Calculated properties

N12-SX gives the (11-20) surface of YAlCO [P63mc] (3.4 Å film) an ionization potential (IP) of 3.73 eV. HSEsol predicts that the (001) surface of CdHg2SeO6 [P-1] (13.9 Å film) has an ionization potential (IP) of 8.41 eV. HSE06 gives rock-salt strontium monosulfide(0 0 1) surface [Fm-3m] (17.9 Å film) an ionization potential (IP) of 5.17 eV. sX-LDA predicts that Cs2AuBr7(1 0 0) surface [I4/mmm] (15.9 Å film) has an ionization potential (IP) of 7.15 eV. HSE06 gives BeZn4S3Te2(11-20) surface [R3m] (7.9 Å film) an ionization potential (IP) of 5.87 eV. optB88-vdW predicts that the (001) surface of CaAg4P2 [P42/mnm] (4.1 Å film) has an ionization potential (IP) of 4.54 eV. HSE06 gives the (11-20) surface of CdInSbSe [R3m] (6.7 Å film) an ionization potential (IP) of 5.45 eV. vdW-DF3-opt1 predicts that the (11-20) surface of CsZnAs [P-6m2] (8.4 Å film) has an ionization potential (IP) of 3.37 eV.